Stillinger-Weber (force field) predicts that the mercury zinc sulfide HgZn4S5 (R3m) has a bulk modulus of 80 GPa.

r2SCAN gives intermetallic Sc2In (P63/mmc) a mean density of states in a window of roughly ±0.2 eV centred on EF of 1.344 states/eV per atom.

PBE gives the neodymium aluminum silicide NdAlSi (I41md) (+3% (001) biaxial strain, out-of-plane dimension fixed) a mean NN distance of 2.713 angstrom, a minimum first-shell distance around Al of 2.444 angstrom and a maximum distance from Al to its first-shell neighbors of 2.499 angstrom.

PBE gives HfSiC2 (P3m1) a softest optical mode frequency at q = 0 (negative if unstable) of 31.87 cm-1.

r2SCAN+rVV10 predicts that Mo4SSeTe6 (P3m1) (under biaxial strain of +1.6% in the (0001) plane) has a calculated band-gap energy of 0.00 eV.

PBE predicts that TaNb3As2P2 (Cm) (-2.4% uniaxial strain along [010], other dimensions held) has a mean NN distance of 2.541 angstrom, a minimum first-shell distance around As of 2.591 angstrom and a maximum distance from As to its first-shell neighbors of 2.631 angstrom.

r2SCAN gives Co (Fm-3m) a Debye temperature derived from elastic moduli of 515.7 K. Measurements on Co (Fm-3m) find a Debye temperature of 410 K (cubic).

LDA predicts that a 2D form of titanium chloride TiCl2 has a vacuum work function of 4.32 eV.

PBE+D3(BJ) gives Zn2AsBr (P2) (-1.6% biaxial strain in the (001) plane) a maximum distance from As to its first-shell neighbors of 2.524 angstrom and an out-of-plane strain ε⊥ for the (001) orientation of 1.005 %.

SCAN predicts that cubic BiO2 has a D(EF) of 0.697 states/eV per atom and an average vF of 2.820 10⁵ m/s.

PBEsol predicts that Hf3ZrO8 (Pmm2) (+0.75% biaxial strain in the (100) plane) (remark: doubtful: the result may have an error that comes from the set-up or the analysis) has an electron effective mass of 0.96 mₑ.

PBE predicts that Ca6PAsCl6 (P4/mmm) has an average volume per atom of 27.1 Å^3/atom.